First-principles data

amorphous In-Ga-Zn oxide (In:Ga:Zn = 1:2:1), H atom (no metal; nearest O at 2.44 and 2.65 Å; H at 0.748 Å) at an O vacancy with two H 2.4 and 2.7 Å away (charge +1; as H2; the missing O was bonded to 1 In, 1 Ga and 1 Zn; the metals nearest to the vacant site are Ga at 2.0 Å, Zn at 2.0 Å, In at 2.9 Å, Ga at 3.1 Å and Ga at 3.2 Å)
functional: HSE06 on r²SCAN geometries
remark: not checked against measurements; a learned potential made the glass; this form is never the stable one in HSE06
¹H isotropic hyperfine coupling constant: 39 MHz
principal value of A(¹H) with the smallest magnitude: 36.3 MHz
¹H HFCC (intermediate-magnitude principal component): 37.9 MHz
¹H hyperfine interaction along the principal axis of strongest coupling: 42.8 MHz